ThCoGe in P63/mmc; DFT-r2SCAN; calculated band-gap energy 0.00 eV
NiInAlBr6 in P-1; r2SCAN+U; calculated band-gap energy 2.20 eV
Cs2CaMgCl6 in Fm-3m; r2SCAN+rVV10; magnetic moment per atom 0.00 Bohr magnetons per atom
ordered Ni2Ge0.5Si0.5(120) surface in Pmn21, spin polarisation off; DFT-r2SCAN; work function Φ 4.95 eV
Li2UW2O10 in P-1; DFT-HSE06; calculated band-gap energy 4.59 eV
NiAl2HfO6 in R3; r2SCAN+U; density 6.54 g/cm^3
YPd5Si in P4/mmm; DFT-r2SCAN; calculated band-gap energy 0.00 eV
Cd2C2O3SI4 in P1; DFT-r2SCAN; V/N 30.6 Å³/atom
BaFe2(P2O7)2 in P-1; DFT-HSE06; formation enthalpy -2.38 eV/atom
ScCo2As in Fm-3m, elements: metals; DFT-r2SCAN; lowest E_f (antisite pair) 2.03 eV
Li3Mn3O8 in C2/c, neutral O vacancy; DFT-r2SCAN; change in net spin moment caused by a single vacancy 2 μ_B
KNaTa2O6 in R3; DFT-r2SCAN; formation enthalpy -2.90 eV/atom